Relaxed structures from a DFT study of HfCp2Cl adsorbed on Hf/N-terminated HfN(100)

They can include metastable forms and reference structures, such as a clean host or a free molecule. Learned potentials proposed many of the starting structures, and made any amorphous part.

A slab (C10ClH10Hf61N60), relaxed in rev-vdW-DF2 with the first 60 atoms held:
142
Lattice="13.205 0 0 -6.2141 11.6514 0 0 0 25" pbc="T T F"
N 0.01 0 6
Hf 8.166 0.388 6
N 3.117 0.777 6
Hf 11.273 1.165 6
N 6.224 1.554 6
Hf 1.175 1.942 6
N 9.331 2.33 6
Hf 4.282 2.719 6
N -0.767 3.107 6
Hf 7.389 3.495 6
N 2.34 3.884 6
Hf 10.496 4.272 6
N 5.447 4.661 6
Hf 0.398 5.049 6
N 8.554 5.437 6
Hf 3.505 5.826 6
N -1.544 6.214 6
Hf 6.613 6.603 6
N 1.563 6.991 6
Hf -3.485 7.379 6
N 4.671 7.768 6
Hf -0.378 8.156 6
N 7.778 8.544 6
Hf 2.729 8.933 6
N -2.32 9.321 6
Hf 5.836 9.71 6
N 0.787 10.098 6
Hf -4.262 10.486 6
N 3.894 10.875 6
Hf -1.155 11.263 6
Hf 0.01 0 8.265
N 8.166 0.388 8.265
Hf 3.117 0.777 8.265
N 11.273 1.165 8.265
Hf 6.224 1.554 8.265
N 1.175 1.942 8.265
Hf 9.331 2.33 8.265
N 4.282 2.719 8.265
Hf -0.767 3.107 8.265
N 7.389 3.495 8.265
Hf 2.34 3.884 8.265
N 10.496 4.272 8.265
Hf 5.447 4.661 8.265
N 0.398 5.049 8.265
Hf 8.554 5.437 8.265
N 3.505 5.826 8.265
Hf -1.544 6.214 8.265
N 6.613 6.603 8.265
Hf 1.563 6.991 8.265
N -3.485 7.379 8.265
Hf 4.671 7.768 8.265
N -0.378 8.156 8.265
Hf 7.778 8.544 8.265
N 2.729 8.933 8.265
Hf -2.32 9.321 8.265
N 5.836 9.71 8.265
Hf 0.787 10.098 8.265
N -4.262 10.486 8.265
Hf 3.894 10.875 8.265
N -1.155 11.263 8.265
Hf 8.184 0.388 10.53
Hf 1.155 1.937 10.528
N 9.332 2.325 10.549
Hf 4.278 2.72 10.524
Hf 7.4 3.488 10.534
Hf 10.503 4.251 10.533
Hf 0.391 5.037 10.521
Hf 3.504 5.826 10.525
Hf 6.607 6.6 10.524
Hf -3.482 7.377 10.524
Hf -0.378 8.156 10.525
Hf 2.737 8.947 10.536
Hf 5.827 9.727 10.527
Hf -4.274 10.493 10.537
Hf -1.155 11.257 10.524
N 0.006 0 10.557
N 3.111 0.778 10.566
Hf 11.272 1.164 10.632
N 6.227 1.548 10.559
N -0.769 3.102 10.582
N 2.333 3.881 10.565
N 5.449 4.656 10.569
N 8.559 5.432 10.564
N -1.542 6.207 10.565
N 1.562 6.988 10.57
N 4.671 7.774 10.564
N 7.771 8.545 10.561
N -2.325 9.321 10.569
N 0.791 10.101 10.568
N 3.9 10.885 10.614
Hf 3.128 0.78 12.709
Hf 6.206 1.543 12.699
Hf 2.347 3.882 12.709
Hf 5.442 4.658 12.718
Hf 8.554 5.449 12.707
Hf -1.548 6.22 12.71
Hf 1.566 6.995 12.715
Hf 4.667 7.749 12.71
Hf 7.778 8.525 12.7
Hf -2.321 9.316 12.72
Hf 0.773 10.089 12.716
N 8.141 0.382 12.806
N 1.196 1.942 12.817
Hf 9.312 2.342 12.757
Hf -0.754 3.127 12.837
N 7.372 3.499 12.826
N 10.489 4.29 12.832
N 0.407 5.064 12.799
N 5.842 9.686 12.784
N -4.253 10.473 12.836
Hf 3.875 10.85 12.848
Hf -6.183 11.643 12.769
N 4.28 2.716 12.858
N 3.502 5.823 12.856
N 6.61 6.598 12.855
N -3.487 7.377 12.859
N -0.379 8.152 12.855
N 2.724 8.924 12.871
N -1.158 11.258 12.857
N 11.268 1.16 13.016
H 8.269 2.741 14.681
H -5.354 11.023 14.769
H 5.63 9.493 15.149
H 8.053 0.148 15.441
Hf 11.174 0.989 15.424
C 8.941 2.219 15.383
Cl -0.599 3.224 15.367
C 6.99 11.28 15.412
C 5.892 10.377 15.717
C 8.722 0.881 15.879
H 10.04 3.959 16.237
C 9.708 2.929 16.341
C 0.182 0.48 16.554
H 0.933 1.259 16.639
C 5.42 10.727 17.006
C 9.375 0.804 17.136
C 10.011 2.062 17.404
C 12.431 0.143 17.518
H 4.629 10.205 17.534
H 3.112 11.617 17.819
H 10.586 2.321 18.288
H 12.303 0.631 18.481

A slab (C10ClH10Hf61N60), relaxed in rev-vdW-DF2 with the first 60 atoms held:
142
Lattice="13.205 0 0 -6.2141 11.6514 0 0 0 25" pbc="T T F"
N 0.01 0 6
Hf 8.166 0.388 6
N 3.117 0.777 6
Hf 11.273 1.165 6
N 6.224 1.554 6
Hf 1.175 1.942 6
N 9.331 2.33 6
Hf 4.282 2.719 6
N -0.767 3.107 6
Hf 7.389 3.495 6
N 2.34 3.884 6
Hf 10.496 4.272 6
N 5.447 4.661 6
Hf 0.398 5.049 6
N 8.554 5.437 6
Hf 3.505 5.826 6
N -1.544 6.214 6
Hf 6.613 6.603 6
N 1.563 6.991 6
Hf -3.485 7.379 6
N 4.671 7.768 6
Hf -0.378 8.156 6
N 7.778 8.544 6
Hf 2.729 8.933 6
N -2.32 9.321 6
Hf 5.836 9.71 6
N 0.787 10.098 6
Hf -4.262 10.486 6
N 3.894 10.875 6
Hf -1.155 11.263 6
Hf 0.01 0 8.265
N 8.166 0.388 8.265
Hf 3.117 0.777 8.265
N 11.273 1.165 8.265
Hf 6.224 1.554 8.265
N 1.175 1.942 8.265
Hf 9.331 2.33 8.265
N 4.282 2.719 8.265
Hf -0.767 3.107 8.265
N 7.389 3.495 8.265
Hf 2.34 3.884 8.265
N 10.496 4.272 8.265
Hf 5.447 4.661 8.265
N 0.398 5.049 8.265
Hf 8.554 5.437 8.265
N 3.505 5.826 8.265
Hf -1.544 6.214 8.265
N 6.613 6.603 8.265
Hf 1.563 6.991 8.265
N -3.485 7.379 8.265
Hf 4.671 7.768 8.265
N -0.378 8.156 8.265
Hf 7.778 8.544 8.265
N 2.729 8.933 8.265
Hf -2.32 9.321 8.265
N 5.836 9.71 8.265
Hf 0.787 10.098 8.265
N -4.262 10.486 8.265
Hf 3.894 10.875 8.265
N -1.155 11.263 8.265
Hf 11.252 1.161 10.531
Hf 1.171 1.944 10.524
Hf 4.293 2.711 10.536
Hf 7.396 3.475 10.53
Hf 10.489 4.261 10.521
Hf 0.398 5.05 10.525
Hf 3.5 5.824 10.524
Hf 6.616 6.6 10.524
Hf -3.484 7.379 10.525
Hf -0.37 8.17 10.536
Hf 2.72 8.949 10.528
Hf 5.824 9.716 10.536
Hf -4.262 10.48 10.524
Hf -1.136 11.263 10.528
N 0.004 0.002 10.565
Hf 8.165 0.387 10.632
N 3.12 0.771 10.56
N 6.226 1.549 10.552
N 9.329 2.326 10.582
N -0.774 3.104 10.565
N 2.342 3.88 10.569
N 5.452 4.656 10.565
N 8.555 5.43 10.565
N -1.545 6.212 10.57
N 1.564 6.997 10.566
N 4.665 7.768 10.56
N 7.773 8.544 10.569
N -2.315 9.324 10.566
N 0.793 10.108 10.615
N 3.889 10.874 10.551
Hf 0.021 0.005 12.708
Hf 3.1 0.767 12.7
Hf -0.759 3.106 12.71
Hf 2.336 3.881 12.719
Hf 5.446 4.673 12.708
Hf 8.55 5.443 12.71
Hf -1.541 6.219 12.715
Hf 1.561 6.974 12.713
Hf 4.67 7.748 12.7
Hf 7.778 8.539 12.719
Hf -2.334 9.311 12.713
N 11.294 1.167 12.825
Hf 6.206 1.567 12.761
Hf 9.344 2.35 12.837
N 4.266 2.721 12.83
N 7.381 3.514 12.824
N 10.505 4.287 12.8
N 2.735 8.909 12.796
N 5.846 9.696 12.831
Hf 0.771 10.072 12.848
Hf 3.915 10.866 12.761
N -1.179 11.257 12.796
N 1.174 1.94 12.859
N 0.395 5.047 12.856
N 3.503 5.821 12.856
N 6.611 6.6 12.858
N -3.486 7.375 12.855
N -0.383 8.148 12.87
N -4.265 10.482 12.856
N 8.162 0.382 13.017
H 5.224 1.997 14.715
H 4.762 10.207 14.714
H 2.558 8.722 15.276
H -1.255 11.003 15.277
Hf 8.063 0.217 15.426
C 5.874 1.411 15.388
Cl 9.428 2.493 15.369
C 3.941 10.502 15.39
C 5.621 0.042 15.787
C 2.853 9.631 15.787
H 11.136 0.559 16.445
C 6.581 2.052 16.45
H 6.914 3.086 16.443
C 4.169 11.428 16.451
C 2.428 10.07 17.066
C -0.009 11.529 17.068
C 6.801 1.116 17.468
C 3.237 11.181 17.467
H 1.679 9.576 17.674
H -0.091 10.637 17.679
H 9.371 0.082 18.399
H 7.325 1.308 18.401

A slab (C10ClH10Hf61N60), relaxed in rev-vdW-DF2 with the first 60 atoms held:
142
Lattice="13.205 0 0 -6.2141 11.6514 0 0 0 25" pbc="T T F"
N 0.01 0 6
Hf 8.166 0.388 6
N 3.117 0.777 6
Hf 11.273 1.165 6
N 6.224 1.554 6
Hf 1.175 1.942 6
N 9.331 2.33 6
Hf 4.282 2.719 6
N -0.767 3.107 6
Hf 7.389 3.495 6
N 2.34 3.884 6
Hf 10.496 4.272 6
N 5.447 4.661 6
Hf 0.398 5.049 6
N 8.554 5.437 6
Hf 3.505 5.826 6
N -1.544 6.214 6
Hf 6.613 6.603 6
N 1.563 6.991 6
Hf -3.485 7.379 6
N 4.671 7.768 6
Hf -0.378 8.156 6
N 7.778 8.544 6
Hf 2.729 8.933 6
N -2.32 9.321 6
Hf 5.836 9.71 6
N 0.787 10.098 6
Hf -4.262 10.486 6
N 3.894 10.875 6
Hf -1.155 11.263 6
Hf 0.01 0 8.265
N 8.166 0.388 8.265
Hf 3.117 0.777 8.265
N 11.273 1.165 8.265
Hf 6.224 1.554 8.265
N 1.175 1.942 8.265
Hf 9.331 2.33 8.265
N 4.282 2.719 8.265
Hf -0.767 3.107 8.265
N 7.389 3.495 8.265
Hf 2.34 3.884 8.265
N 10.496 4.272 8.265
Hf 5.447 4.661 8.265
N 0.398 5.049 8.265
Hf 8.554 5.437 8.265
N 3.505 5.826 8.265
Hf -1.544 6.214 8.265
N 6.613 6.603 8.265
Hf 1.563 6.991 8.265
N -3.485 7.379 8.265
Hf 4.671 7.768 8.265
N -0.378 8.156 8.265
Hf 7.778 8.544 8.265
N 2.729 8.933 8.265
Hf -2.32 9.321 8.265
N 5.836 9.71 8.265
Hf 0.787 10.098 8.265
N -4.262 10.486 8.265
Hf 3.894 10.875 8.265
N -1.155 11.263 8.265
Hf 8.175 0.382 10.536
Hf 11.272 1.145 10.528
Hf 1.166 1.928 10.534
Hf 4.283 2.718 10.523
Hf 7.387 3.494 10.525
Hf 10.495 4.273 10.526
Hf 0.397 5.05 10.52
Hf 3.513 5.84 10.532
Hf 6.61 6.626 10.533
Hf -3.496 7.386 10.518
N 4.671 7.774 10.548
Hf -0.38 8.157 10.527
Hf 2.744 8.944 10.53
Hf -4.283 10.479 10.53
Hf -1.154 11.266 10.526
N 3.111 0.772 10.569
N 6.225 1.553 10.56
N 9.334 2.327 10.567
N -0.771 3.1 10.56
N 2.341 3.883 10.576
N 5.449 4.668 10.568
N 8.55 5.443 10.567
N -1.549 6.218 10.565
N 1.567 6.997 10.56
N 7.777 8.546 10.582
N -2.328 9.323 10.567
Hf 5.835 9.711 10.637
N 0.791 10.097 10.57
N 3.901 10.87 10.615
N -6.21 11.647 10.553
Hf 3.133 0.778 12.711
Hf 6.225 1.553 12.716
Hf 9.318 2.343 12.712
Hf -0.777 3.126 12.701
Hf 2.336 3.885 12.717
Hf 5.455 4.647 12.71
Hf 8.553 5.433 12.711
Hf -1.543 6.214 12.71
Hf 1.54 6.993 12.7
Hf -2.316 9.324 12.711
Hf 0.771 10.103 12.716
Hf 0.023 0.015 12.767
N 11.267 1.19 12.788
N 1.179 1.959 12.832
N 4.28 2.72 12.85
N 3.492 5.813 12.825
N 6.612 6.583 12.83
N -3.473 7.372 12.798
Hf 4.662 7.75 12.757
Hf 7.796 8.534 12.838
N 2.702 8.926 12.805
N -4.244 10.497 12.819
Hf 3.866 10.887 12.849
N 8.159 0.393 12.874
N 7.385 3.496 12.86
N 10.493 4.277 12.856
N 0.394 5.051 12.851
N -0.385 8.156 12.858
N -1.158 11.266 12.86
N 5.826 9.713 13.016
H 3.94 6.907 14.685
H 0.463 0.966 14.754
H 10.996 1.259 15.178
C -0.162 0.329 15.405
C 4.28 7.69 15.384
Cl 7.977 8.503 15.368
H 2.521 9.099 15.411
Hf 5.671 9.817 15.422
C 11.655 0.602 15.732
C 3.452 8.772 15.862
H 6.052 6.673 16.275
C 5.275 7.428 16.361
C -5.795 11.309 16.531
H -4.763 10.974 16.595
C 11.425 0.062 17.021
C 3.975 9.155 17.123
C 5.117 8.34 17.416
C 6.425 11.143 17.51
H 10.492 0.15 17.569
H 3.526 9.877 17.795
H 5.734 8.388 18.309
H 6.56 10.647 18.467

A slab (C10ClH10Hf61N60), relaxed in rev-vdW-DF2 with the first 60 atoms held:
142
Lattice="13.205 0 0 -6.2141 11.6514 0 0 0 25" pbc="T T F"
N 0.01 0 6
Hf 8.166 0.388 6
N 3.117 0.777 6
Hf 11.273 1.165 6
N 6.224 1.554 6
Hf 1.175 1.942 6
N 9.331 2.33 6
Hf 4.282 2.719 6
N -0.767 3.107 6
Hf 7.389 3.495 6
N 2.34 3.884 6
Hf 10.496 4.272 6
N 5.447 4.661 6
Hf 0.398 5.049 6
N 8.554 5.437 6
Hf 3.505 5.826 6
N -1.544 6.214 6
Hf 6.613 6.603 6
N 1.563 6.991 6
Hf -3.485 7.379 6
N 4.671 7.768 6
Hf -0.378 8.156 6
N 7.778 8.544 6
Hf 2.729 8.933 6
N -2.32 9.321 6
Hf 5.836 9.71 6
N 0.787 10.098 6
Hf -4.262 10.486 6
N 3.894 10.875 6
Hf -1.155 11.263 6
Hf 0.01 0 8.265
N 8.166 0.388 8.265
Hf 3.117 0.777 8.265
N 11.273 1.165 8.265
Hf 6.224 1.554 8.265
N 1.175 1.942 8.265
Hf 9.331 2.33 8.265
N 4.282 2.719 8.265
Hf -0.767 3.107 8.265
N 7.389 3.495 8.265
Hf 2.34 3.884 8.265
N 10.496 4.272 8.265
Hf 5.447 4.661 8.265
N 0.398 5.049 8.265
Hf 8.554 5.437 8.265
N 3.505 5.826 8.265
Hf -1.544 6.214 8.265
N 6.613 6.603 8.265
Hf 1.563 6.991 8.265
N -3.485 7.379 8.265
Hf 4.671 7.768 8.265
N -0.378 8.156 8.265
Hf 7.778 8.544 8.265
N 2.729 8.933 8.265
Hf -2.32 9.321 8.265
N 5.836 9.71 8.265
Hf 0.787 10.098 8.265
N -4.262 10.486 8.265
Hf 3.894 10.875 8.265
N -1.155 11.263 8.265
Hf 8.146 0.376 10.507
Hf 11.282 1.171 10.522
Hf 1.167 1.948 10.522
Hf 4.296 2.709 10.536
Hf 7.383 3.477 10.53
Hf 10.509 4.291 10.543
Hf 0.399 5.076 10.539
Hf 3.499 5.828 10.52
Hf 6.611 6.592 10.531
Hf -3.477 7.379 10.521
Hf 2.697 8.934 10.523
Hf 5.843 9.707 10.523
Hf -4.269 10.479 10.523
Hf -1.146 11.25 10.495
N 0.011 0.003 10.554
N 3.113 0.774 10.566
N 6.221 1.538 10.635
N 9.334 2.323 10.575
N -0.762 3.122 10.562
N 2.342 3.886 10.569
N 5.443 4.654 10.575
N 8.556 5.43 10.561
N -1.538 6.233 10.567
N 1.567 6.997 10.594
N 4.659 7.772 10.573
Hf -0.375 8.17 10.604
N 7.78 8.534 10.558
N -2.319 9.316 10.61
N 0.783 10.096 10.62
N 3.888 10.873 10.57
N -1.27 11.264 12.646
Hf 0.008 -0.001 12.709
N 8.256 0.412 12.729
Hf 3.087 0.791 12.7
Hf 9.351 2.347 12.714
Hf -0.755 3.103 12.711
Hf 2.338 3.884 12.711
Hf 5.454 4.638 12.722
Hf 8.536 5.437 12.704
Hf 4.688 7.761 12.71
Hf 7.753 8.539 12.703
Hf 3.923 10.875 12.697
N 11.277 1.171 12.847
N 0.409 5.05 12.837
N 3.521 5.817 12.799
Hf -1.556 6.187 12.766
N -3.508 7.371 12.783
N 2.75 8.955 12.762
Hf -2.363 9.352 12.822
Hf 6.239 1.475 12.856
N 1.167 1.947 12.862
N 4.288 2.697 12.87
N 7.386 3.466 12.853
N 10.487 4.275 12.865
N 6.606 6.588 12.866
Hf 1.585 7.006 12.863
N -0.375 8.181 12.918
N 5.833 9.707 12.865
N -4.277 10.487 12.867
Hf 0.75 10.207 12.965
H -2.127 5.49 14.897
C 0.32 11.509 14.872
H 2.317 10.387 15.147
H 6.912 0.895 15.159
H -3.628 7.739 15.19
Hf -0.457 8.47 15.286
C 1.233 10.376 15.323
Cl 1.801 7.095 15.383
C -1.857 6.377 15.491
H -1.88 11.572 15.514
C -0.912 11.073 15.615
C -2.72 7.51 15.737
C -0.927 6.309 16.572
C 0.789 9.902 16.643
H -0.143 5.564 16.676
C -0.529 10.397 16.805
C -2.288 8.114 16.942
H -2.772 8.963 17.413
H 1.434 9.473 17.408
C -1.175 7.373 17.454
H -1.143 10.275 17.692
H -0.612 7.598 18.357

A slab (C10ClH10Hf61N60), relaxed in rev-vdW-DF2 with the first 60 atoms held:
142
Lattice="13.205 0 0 -6.2141 11.6514 0 0 0 25" pbc="T T F"
N 0.01 0 6
Hf 8.166 0.388 6
N 3.117 0.777 6
Hf 11.273 1.165 6
N 6.224 1.554 6
Hf 1.175 1.942 6
N 9.331 2.33 6
Hf 4.282 2.719 6
N -0.767 3.107 6
Hf 7.389 3.495 6
N 2.34 3.884 6
Hf 10.496 4.272 6
N 5.447 4.661 6
Hf 0.398 5.049 6
N 8.554 5.437 6
Hf 3.505 5.826 6
N -1.544 6.214 6
Hf 6.612 6.602 6
N 1.564 6.991 6
Hf -3.485 7.379 6
N 4.671 7.768 6
Hf -0.378 8.156 6
N 7.778 8.544 6
Hf 2.729 8.933 6
N -2.32 9.321 6
Hf 5.836 9.71 6
N 0.787 10.098 6
Hf -4.262 10.486 6
N 3.894 10.875 6
Hf -1.155 11.263 6
Hf 0.01 0 8.265
N 8.166 0.388 8.265
Hf 3.117 0.777 8.265
N 11.273 1.165 8.265
Hf 6.224 1.554 8.265
N 1.175 1.942 8.265
Hf 9.331 2.33 8.265
N 4.282 2.719 8.265
Hf -0.767 3.107 8.265
N 7.389 3.495 8.265
Hf 2.34 3.884 8.265
N 10.496 4.272 8.265
Hf 5.447 4.661 8.265
N 0.398 5.049 8.265
Hf 8.554 5.437 8.265
N 3.505 5.826 8.265
Hf -1.544 6.214 8.265
N 6.612 6.602 8.265
Hf 1.564 6.991 8.265
N -3.485 7.379 8.265
Hf 4.671 7.768 8.265
N -0.378 8.156 8.265
Hf 7.778 8.544 8.265
N 2.729 8.933 8.265
Hf -2.32 9.321 8.265
N 5.836 9.71 8.265
Hf 0.787 10.098 8.265
N -4.262 10.486 8.265
Hf 3.894 10.875 8.265
N -1.155 11.263 8.265
Hf 8.162 0.391 10.533
Hf 11.282 1.173 10.523
Hf 4.276 2.716 10.523
Hf 7.395 3.494 10.531
Hf 10.505 4.266 10.483
Hf 0.394 5.03 10.518
Hf 3.497 5.811 10.523
Hf 6.613 6.604 10.527
Hf -3.48 7.372 10.531
Hf -0.384 8.149 10.534
Hf 2.724 8.934 10.525
Hf 5.843 9.72 10.531
Hf -4.265 10.495 10.521
Hf -1.16 11.268 10.546
N 0.011 0.011 10.594
N 3.107 0.784 10.61
N 6.224 1.56 10.576
Hf 1.17 1.948 10.619
N 9.336 2.33 10.603
N -0.768 3.101 10.569
N 2.339 3.881 10.592
N 5.447 4.655 10.57
N 8.556 5.434 10.575
N -1.539 6.204 10.605
N 1.557 6.98 10.569
N 4.666 7.766 10.571
N 7.784 8.546 10.56
N -2.326 9.319 10.572
N 0.785 10.095 10.554
N 3.894 10.883 10.573
N 10.456 4.285 12.636
Hf 6.242 1.548 12.723
Hf 5.458 4.669 12.712
N 0.42 5.068 12.734
Hf 8.561 5.435 12.737
Hf 1.566 7.007 12.706
Hf 4.676 7.767 12.712
Hf 7.78 8.52 12.702
Hf -2.308 9.3 12.718
Hf 0.776 10.095 12.715
Hf 3.864 10.862 12.714
Hf 3.166 0.757 12.793
N 11.241 1.141 12.766
N 1.159 1.947 12.826
Hf 9.346 2.356 12.796
N 4.303 2.727 12.803
N 3.517 5.842 12.803
Hf -1.566 6.182 12.816
N -3.491 7.38 12.844
N -4.255 10.469 12.792
Hf 6.972 11.626 12.82
N 8.174 0.39 12.869
Hf -0.835 3.146 12.863
N 7.384 3.494 12.853
Hf 2.343 3.899 12.861
N 6.609 6.6 12.866
N -0.378 8.135 12.874
N 2.726 8.929 12.857
N 5.826 9.7 12.85
N -1.155 11.256 12.896
H 7.223 10.465 14.932
Hf 0.903 2.027 15.029
C -1.134 3.442 15.213
C -1.328 4.922 15.179
C 10.678 2.933 15.314
Cl 2.344 4.074 15.449
C -2.695 5.225 15.413
H -0.498 5.604 15.382
H -3.389 11.108 15.421
H 10.44 1.887 15.519
C 9.781 4.012 15.487
C -5.645 11.372 15.459
H -3.099 6.222 15.601
H 8.716 3.921 15.709
C -4.256 11.632 15.819
H -0.455 3.177 16.125
C 12.957 0.428 16.422
H 11.872 0.397 16.466
C 1.953 0.853 16.947
C 0.612 1.111 17.328
H 2.838 1.264 17.429
H 0.298 1.737 18.161
